formula  theory  remark  result
Pmmn TaNi3(001) on P4/nmm ThOTe(001)  r²SCAN+rVV10 with HSE06 band edges  this method failed a lab check: a barrier's change between two metals on one substrate  φBn -0.156 eV; φBp 0.698 eV
PdCu3 (111) [Pm-3m]/Ba3As2O8 (0001) [R-3m] contact  r²SCAN+rVV10 with HSE06 band edges  this method failed a lab check: a barrier's change between two metals on one substrate  φBn 3.26 eV; φBp 3.01 eV
TiSi2 (111) [Fddd]/LaRhO3 (001) [Pnma] contact  r²SCAN+rVV10 with HSE06 band edges  this method failed a lab check: a barrier's change between two metals on one substrate  φBn 0.424 eV; φBp 1.72 eV
Mo3Si (110) [Pm-3n]/AlInP2 (100) [P-4m2] [zincblende (110)] contact  r²SCAN+rVV10 with HSE06 band edges  this method failed a lab check: a barrier's change between two metals on one substrate  φBn 1.02 eV; φBp 1.16 eV
Pm-3m HoTl(110) on Pnma SrV2O6(101)  r²SCAN+rVV10 with HSE06 band edges  this method failed a lab check: a barrier's change between two metals on one substrate; 4f levels left out  φBn 0.437 eV; φBp 3.77 eV
TiB2 (0001) [P6/mmm]/Ba4As2O (001) [I4/mmm] contact  r²SCAN+rVV10 with HSE06 band edges  this method failed a lab check: a barrier's change between two metals on one substrate  φBn 0.918 eV; φBp 0.215 eV
Ag (111) [Fm-3m]/CaUO4 (01-12) [R-3m] contact  r²SCAN+rVV10 with HSE06 band edges  this method failed a lab check: a barrier's change between two metals on one substrate  φBn 0.522 eV; φBp 3.06 eV
NbTe2 (20-1) [C2/m]/ZnS (100) [F-43m] contact  r²SCAN+rVV10 with HSE06 band edges  this method failed a lab check: a barrier's change between two metals on one substrate  φBn 2.55 eV; φBp 0.851 eV
Nb (110)/SrF2 (111) interface  r²SCAN+rVV10 with HSE06 band edges  -  φBn 2.50 eV
Ga2AsP (001) contacted by HfN  r²SCAN with HSE06 band edges  this method failed a lab check: a barrier's change between two contacts on one III–V crystal; this method failed a lab check: a barrier's change between two nitrides or other such compounds on Si or Ge  φBn 1.16 eV; φBp 0.649 eV
Fm-3m Pd(111) on R-3 ScCl3(0001)  r²SCAN+rVV10 with HSE06 band edges  this method failed a lab check: a barrier's change between two metals on one substrate  φBn 1.05 eV; φBp 4.10 eV
SrSn2As2 (0001) [R-3m]/AlSb (111)B [F-43m] contact  r²SCAN+rVV10 with HSE06 band edges  this method failed a lab check: a barrier's change between two metals on one substrate  φBn 0.925 eV; φBp 0.629 eV
SiGe (110) contacted by NiSi  r²SCAN with HSE06 band edges  -  φBn 0.635 eV; φBp 0.400 eV
P63/mmc Re(10-10) on I41/a CaWO4(001)  r²SCAN+rVV10 with HSE06 band edges  this method failed a lab check: a barrier's change between two metals on one substrate  φBn 1.34 eV; φBp 4.24 eV
amorphous CaHfO3 on 4H-SiC  r²SCAN with hybrid band edges  a learned potential made the glass; this method failed a lab check: barrier for electrons  conduction band offset (CBO, CaHfO3 relative to 4H-SiC) 0.283 eV
YSe (100) [Fm-3m]/SiO2 (110) [I-42d] contact  r²SCAN+rVV10 with HSE06 band edges  this method failed a lab check: a barrier's change between two metals on one substrate  φBn 2.32 eV; φBp 5.50 eV